formula & space group & system & theory & remark & result \\
\hline
Hf2Pd3Zn & C2/m & - & DFT-r2SCAN & - & computed electronic band gap 0.00 eV \\
Sc3AgGa2 & P-3m1 & - & DFT-r2SCAN & - & cell volume per atom 19.2 Å³ per atom \\
K$_2$BeSe$_2$ & Ibam, No. 72 & - & DFT-r2SCAN & - & heat of formation -1.24 eV atom⁻¹ \\
Ca$_2$Pt$_2$Si & C2/c, No. 15 & neutral vacancy on the Ca sublattice & DFT-r2SCAN & - & change in net magnetic moment per vacancy 0.00 μB \\
In$_7$VSe$_{20}$ & P1, No. 1 & - & r2SCAN+rVV10 & - & cell volume per atom 28.0 Å³ per atom \\
Ca$_2$HfO$_4$(110) surface & Pbca, No. 61 & - & DFT-r2SCAN & - & surface energy 1.29 J/m² \\
TaNiAs & Pnma & - & DFT-r2SCAN & - & net spin moment 0.00 μB/atom \\
CaAg$_5$In$_7$ & Imm2, No. 44 & - & DFT-r2SCAN & - & K$_0$ 65 GPa \\
NiCu$_8$ & P$\bar{3}$m1, No. 164 & - & DFT-r2SCAN & the magnetic order is undecided & maximum local magnetic moment 0.42 μB; saturation magnetic polarisation J$_s$ 0.00 T; absolute value of the spin polarization at E$_F$ 0.00 %; energy gain of the FM state over the most stable alternative spin configuration -2 meV per magnetic atom \\
Zr$_5$GeSb$_3$(10$\bar{1}$0) surface & P6$_3$/mcm, No. 193 & - & DFT-r2SCAN & - & surface energy 1.19 J/m² \\
tetragonal BaO2 & I4/mmm & - & r2SCAN+rVV10 & - & splitting between the lowest and next conduction bands at the conduction band minimum 2.30 eV; closest approach in energy of the top valence band to the next lower band around the VBM 0.00 eV; minimum eigenvalue of the hole effective-mass tensor 1.44 m₀; maximum eigenvalue of the hole effective-mass tensor 5.65 m₀; splitting between the spin-up and spin-down valence band maxima 0.00 eV; vertical energy spacing from the valence band edge to the next band below 0.00 eV \\
Li$_2$ZnSe$_2$ & P3m1, No. 156 & - & r2SCAN+rVV10 & - & computed electronic band gap 2.00 eV \\
ordered In$_{0.5}$Ga$_{0.5}$AlO$_3$ & Cm, No. 8 & - & r2SCAN+rVV10 & - & calculated density 5.19 g cm⁻³; decomposition energy ΔE$_d$ (compound minus competing phases) 72 meV per atom; energy of cohesion 5.66 eV atom⁻¹ \\
BaBe$_2$N$_2$ & I4/mcm, No. 140 & - & derived from a search for surface states (r2SCAN+rVV10) & - & semi-local surface gap normalised to the bulk value, E$_g$,surf/E$_g$,bulk 38 % \\
ordered Sb$_2$Te$_{1.5}$Se$_{1.5}$ & Cm, No. 8 & - & r2SCAN+rVV10 & - & cell volume per atom 30.2 Å³ per atom \\
Ti$_2$ZnN & Cmcm, No. 63 & neutral vacancy on the Zn sublattice & r2SCAN with the RPA's correction & - & RPA-corrected zinc vacancy formation energy 2.19 eV \\